Formula & System & Method & Remark & Result & experiment \\
\hline
Be-for-Ga substitution at the Pt/GaN interface, Pt(001) on GaN(0001) & 1.42×10¹⁴ per cm² & hybrid DFT (HSE06) & the cell has a built-in field; a lone dopant may differ; an idealized interface; the same calculation in r2SCAN failed its lab check on Si and Ge & n-type Schottky barrier ΦBn 2.11 eV; p-type Schottky barrier height 1.09 eV & - \\
Ni (111) on Nb2O5 (110) & - & r2SCAN+rVV10 & - & interfacial separation 1.73 Å & - \\
a-Al0.6Sr0.4O1.3–Ge interface & - & dielectric-dependent PBE0 & a learned potential made the glass; this method failed its lab check & calculated Eg (insulator) 6.156 eV & - \\
body-centered cubic Mo (100) with a ferroelectric orthorhombic HfO2 (100) overlayer & - & r2SCAN+rVV10 & an idealized interface; this method failed its lab check & inverse interfacial capacitance density in the optical limit -0.9 m²/F; interface contribution to EOT (frozen ions) -0.3 Å & - \\
β-Ga1.25Al0.75O3/β-AlGa0.75In0.25O3 interface, (010) orientation, at the in-plane lattice constant of β-Ga1.25Al0.75O3 & - & a dielectric-dependent hybrid+SOC & - & conduction band discontinuity ΔEc (positive if higher in β-AlGa0.75In0.25O3) -0.194 eV; calculated energy gap of β-Ga1.25Al0.75O3 5.973 eV; calculated energy gap of β-AlGa0.75In0.25O3 5.870 eV & - \\
tetragonal AlInAs2 (100) [zincblende (110)] with a tetragonal ZnSnAs2 (110) overlayer & - & r2SCAN+rVV10 & - & reversible work per unit area to separate the interface into two free surfaces 1.70 J/m²; closest approach of atoms across the junction 2.43 Å; potential energy step across the interfacial dipole layer 0.00 eV & - \\
cubic CdS (110)/monoclinic ScAl3N4 (010) [wurtzite (11-20)] interface & - & r2SCAN+rVV10 with HSE06 band edges & - & valence band discontinuity ΔEv (positive if higher in CdS) 0.40 eV; conduction band discontinuity ΔEc (positive if higher in CdS) -2.53 eV & - \\
Fd-3m HfW2(100) on Fm-3m NaCl(100) & - & r2SCAN+rVV10 with HSE06 band edges & this method failed a lab check: a barrier's change between two metals on one substrate & Schottky barrier to the conduction band 1.89 eV; Schottky barrier to the valence band 4.80 eV & - \\
Hf3Rh5 on top of AlGaAs2 (001) & - & r2SCAN with HSE06 band edges & this method failed its lab check & Schottky barrier to the conduction band 0.92 eV; Schottky barrier to the valence band 0.82 eV & - \\
hexagonal Si3N4 (10-10) with a hexagonal VB2 (10-11) overlayer & - & r2SCAN+rVV10 & - & d_min (film–substrate) 1.54 Å; dipole potential step across the interface -0.68 eV & - \\
Fm-3m ScSb(100) on C2/m Ga2O3(100) & - & r2SCAN+rVV10 with HSE06 band edges & this method failed a lab check: a barrier's change between two metals on one substrate & Schottky barrier to the conduction band 0.04 eV; Schottky barrier to the valence band 4.13 eV & - \\
cubic InSb (110) with a TiSi2 (001) [Cmcm] overlayer & - & r2SCAN+rVV10 & this method failed a lab check: work of separation & work per unit area to separate the interface into two free surfaces 1.11 J/m² & - \\
cubic VFeSb (110)/monoclinic Sb2AsS2 (20-1) interface & - & r2SCAN+rVV10 with HSE06 band edges & - & valence band discontinuity ΔEv (positive if higher in VFeSb) -0.47 eV; conduction band discontinuity ΔEc (positive if higher in VFeSb) 0.37 eV & - \\
C2/c NdNbO4(110) on P41212 SiO2(001) & - & r2SCAN+rVV10 with HSE06 band edges & 4f levels left out & valence band discontinuity ΔEv (positive if higher in NdNbO4) 1.26 eV; conduction band discontinuity ΔEc (positive if higher in NdNbO4) -1.11 eV & - \\
Fm-3m CrN(100) on P4/nmm SrHCl(001) & - & r2SCAN+rVV10 & - & work per unit area to separate the interface into two free surfaces 0.52 J/m²; d_min (film–substrate) 2.60 Å; dipole potential step across the interface 0.51 eV & - \\
PtSi(001)/Si(001) interface & - & hybrid DFT (HSE06) & an idealized interface; the same calculation in r2SCAN failed its lab check & n-type Schottky barrier ΦBn 1.00 eV; p-type Schottky barrier height 0.15 eV & - \\
a-HfO2–largely disordered MgNb interface, with 4.5 O/nm² at the interface & - & DFT (r2SCAN) & a learned potential made the glass; this method failed its lab check & effective work function (EWF) 3.428 eV & - \\
Mg2Y on top of 4H-SiC (0001) & - & r2SCAN with HSE06 band edges & this method failed its lab check & Schottky barrier to the conduction band 2.08 eV; Schottky barrier to the valence band 1.06 eV & - \\
WTeSe on MoTeSe & - & r2SCAN+rVV10 & - & E_bind 17.54 meV Å⁻²; interlayer spacing 3.504 Å; interlayer dipole step -0.05 eV & - \\
Im-3m Fe(110) on Cmc21 Mg2PN3(100) & - & r2SCAN+rVV10 & - & d_min (film–substrate) 2.03 Å; dipole potential step across the interface 2.59 eV & - \\
Y3Ge5 on top of Si (111) & - & r2SCAN with HSE06 band edges & - & Schottky barrier to the conduction band 0.16 eV; Schottky barrier to the valence band 0.96 eV & - \\
tetragonal AgAlSe2 (101)/cubic AlP (100) interface & - & r2SCAN+rVV10 with HSE06 band edges & - & valence band discontinuity ΔEv (positive if higher in AgAlSe2) -0.21 eV; conduction band discontinuity ΔEc (positive if higher in AgAlSe2) -0.16 eV & - \\
orthorhombic GaO2H (100)/monoclinic B4C (010) interface & - & r2SCAN+rVV10 with HSE06 band edges & - & valence band discontinuity ΔEv (positive if higher in GaO2H) -3.42 eV; conduction band discontinuity ΔEc (positive if higher in GaO2H) -1.68 eV & - \\
P4/nmm Ta2Se(001) on I4/mmm Rb2CaH4(001) & - & r2SCAN+rVV10 with HSE06 band edges & this method failed a lab check: a barrier's change between two metals on one substrate & Schottky barrier to the conduction band 2.86 eV; Schottky barrier to the valence band 1.56 eV & - \\
Y in place of Co at the interface of CoSi2(001) on Si(001), sevenfold & 1.69×10¹⁴ per cm² & DFT (r2SCAN) & another sort of site lies lower; a lone dopant may differ; an idealized interface; this method failed its lab check & n-type Schottky barrier ΦBn 0.14 eV; p-type Schottky barrier height 0.63 eV & - \\
cubic CdS (100) with a tetragonal MgSiAs2 (001) overlayer, lattice match 2 & - & r2SCAN+rVV10 & - & reversible work per unit area to separate the interface into two free surfaces 2.20 J/m²; closest approach of atoms across the junction 2.23 Å; potential energy step across the interfacial dipole layer -1.11 eV & - \\
vertical SnSe2/HfNCl heterostructure of monolayers & - & r2SCAN+rVV10 with HSE06 band edges & - & conduction band discontinuity ΔEc (positive if higher in SnSe2) -0.964 eV & - \\
monoclinic Nb2O5 (100) with a monoclinic MoO2 (10-1) overlayer & - & r2SCAN+rVV10 & this method failed a lab check: work of separation & work per unit area to separate the interface into two free surfaces 2.64 J/m² & - \\
cubic antiperovskite Sr3BiN (110) with a hexagonal Hf (10-10) overlayer & - & r2SCAN+rVV10 & - & d_min (film–substrate) 3.21 Å; dipole potential step across the interface 2.20 eV & - \\
Ta2B on top of InP (110) & - & DFT (r2SCAN) & - & interfacial energy per unit area (γ_int) 1.19 J/m² & - \\
a-HfO2–crystalline Ti3MoN4 interface & - & DFT (r2SCAN) & a learned potential made the glass & electrode work function (WF) after interface cleavage 2.997 eV; unrelaxed work of adhesion 1.618 J/m² & - \\
Fm-3m Cu(111) on Fd-3m C(111) & - & r2SCAN+rVV10 with HSE06 band edges & this method failed a lab check: a barrier's change between two metals on one substrate & Schottky barrier to the conduction band 4.53 eV; Schottky barrier to the valence band 0.78 eV & Cu on C (diamond): Schottky barrier for holes 1.5 eV (film, (100) face, 298 to 973 K, B-doped about 1e17 cm-3, I-V thermionic emission fit) \\